First-principles data

1. LuSi2NbO8 (I-4m2): DFT (PBEsol) electron effective mass 2.01 m_e
2. GaCu2InO4 (P-3m1): DFT (PBEsol) (remark: doubtful: the gap is so narrow that the bands may be inverted) electron effective mass 0.44 m_e